Simulation summary

Cs2PtSe2 (Immm) | r²SCAN+rVV10 | electron mass (along a): 0.66 m_e | electron mass (along b): 1.0 m_e | electron mass (along c): 4.1 m_e
Ra₂InO₃Br (P4/nmm, tetragonal) | r2SCAN | electron mass (in the ab plane): 0.28 m_e | electron mass (along c): 0.47 m_e
La₂NiCoO₆ (R3̄, rhombohedral) | r²SCAN+U | electron mass (in the ab plane): 1.2 m_e | electron mass (along c): 0.93 m_e
CsEr₅S₈ (C2/m, monoclinic) | r²SCAN+rVV10 | electron mass (along b): 0.27 m_e | electron mass (at 26° from the normal to the ab plane): 1.3 m_e | electron mass (at 3° from [10−1]): 2.0 m_e
CuGaOS (P2₁/c, monoclinic) | r2SCAN | electron mass (along a): 0.18 m_e | electron mass (along b): 0.19 m_e | electron mass (normal to the ab plane): 0.22 m_e
Rb₃AcPu₂Te₆ (C2/m, monoclinic) | r²SCAN+rVV10 | electron mass (along a): 7.5 m_e | electron mass (along b): 8.4 m_e
RbSbTe2 (R-3m) | r²SCAN+rVV10 | electron mass (in the ab plane): 0.13 m_e | electron mass (along c): 1.1 m_e
Ag₂GeO₂F₂ (C2/m, monoclinic) | r2SCAN | electron mass (at 14° from c): 0.27 m_e | electron mass (along b): 0.36 m_e | electron mass (at 14° from the normal to the bc plane): 0.46 m_e